First-principles data

Crystal, Space group, Case, Functional, Remark, Result
Al₃Pd₄La₂Si, "P4̄m2, #115", "neutral Pd monovacancy (site 1 of 3), 30-atom supercell", GGA-PBEsol, -, density of states N(E) averaged over approximately EF ± 0.4 eV 0.600 states/eV per atom
Hf₂AsP, "R3m, #160", "neutral Hf monovacancy (site 2 of 2), 52-atom host supercell, chemical potentials taken from the elemental phases", r2SCAN+SOC, doubtful: it includes the strain energy of another functional's geometry, formation energy 3.5 eV
Pb₄BaSe₅, "Immm, #71", -, GGA-PBEsol, doubtful, average electron effective mass 0.27 m_e
Y6In5Ga, Cmmm, "(010) surface, 15.6 Å film", r²SCAN, -, γ_surf 0.9 J m⁻²
Ge3Sn2Pb3, Fmm2, -, r²SCAN, -, density 6.854 g/cm^3; ⟨dNN⟩ 2.651 Å; unit cell dimension a 8.986 Å; unit cell dimension b 9.062 Å; unit-cell parameter c 12.82 Å; mean bond length at the Sn site for 4-fold coordination 2.833 Å
In₈P₇As, "Amm2, #38", "neutral In monovacancy (site 2 of 6), 32-atom supercell", HSE06, "doubtful: the moment doesn't fit the electron count, so bands are partly filled on this k-mesh", computed maximum gap around the Fermi energy 0.694 eV; computed energy separation between the highest filled and lowest empty states 0.000 eV; cell spin magnetic moment 0.750 Bohr magnetons; maximum site-projected spin moment 0.135 Bohr magnetons
Al₅P₂Sb₃, "R3m, #160", -, r²SCAN, -, direction-averaged hole mass mh (harmonic mean) 0.257 m_e
(0001) ZnCu₂Mg₄ surface, "R3̄m, #166", 21.1 Å thick, HSE06, -, electron work function 3.3 eV
GaCo₂Fe, "P4/mmm, #123", "neutral Fe monovacancy, 32-atom supercell", GGA-PBEsol, -, density of states N(E) averaged over approximately EF ± 0.4 eV 0.689 states/eV per atom; spin polarization ratio near the Fermi energy -9.79 %; cell spin magnetic moment 32.7 Bohr magnetons; maximum site-projected spin moment 2.756 Bohr magnetons
Mn₄CrW, "F4̄3m, #216", -, PBEsol+DMFT, -, largest lasting magnetic moment of any d shell in the paramagnetic regime 0.871 Bohr magnetons; largest instantaneous d-electron local moment 2.295 Bohr magnetons
(101) T-yttrium orthoniobate surface, -, 9.3 Å thick, vdW-DF2, doubtful: it includes the strain energy of another functional's geometry, γ_surf 1.2 J m⁻²
Ba₂GeTe₂F₂, "P4̄m2, #115", "neutral F monovacancy (site 1 of 2), 28-atom host supercell, chemical potentials taken from the elemental phases", HSE06, doubtful: it includes the strain energy of another functional's geometry, formation energy 6.3 eV
LaMnAl11, P-1, -, HSE03, -, density of states N(E) averaged over approximately EF ± 0.4 eV 0.393 states/eV per atom
ZnNiLa₂O₆, "C2/m, #12", "neutral La monovacancy, 40-atom supercell", MS-PBEl, -, maximum site-projected spin moment 0.509 Bohr magnetons
(110) InPdPtY surface, "F4̄3m, #216", 7.1 Å thick, r²SCAN, -, ⟨dNN⟩ 2.808 Å; vertical distance between the film's topmost and bottommost nuclei 4.931 Å; minimum nearest-neighbour distance 2.737 Å
Al₃RhNb₂, "P6₃/mmc, #194", "neutral Al monovacancy, 36-atom host supercell, chemical potentials taken from the elemental phases", r2SCAN-L, doubtful: it includes the strain energy of another functional's geometry, formation energy 2.9 eV